Simulation summary

We ran HSE06 on r²SCAN geometries on an O atom (bonded to 3 In and 1 Zn; 3.22 Å from the defect) at an O vacancy holding one H (charge +1; as H on metal; the missing O was bonded to 2 In and 1 Ga; nearest metals Ga at 1.8 Å, In at 2.3 Å, In at 2.4 Å, Ga at 3.3 Å and In at 3.4 Å) in underdense amorphous InGaZnO4 of density 5.24 g/cm³ (remark: such values missed their lab check; a learned potential made the glass; the sign means little, as η is near 1) and found that its nuclear quadrupole coupling constant C_Q of ¹⁷O is 2.76 MHz.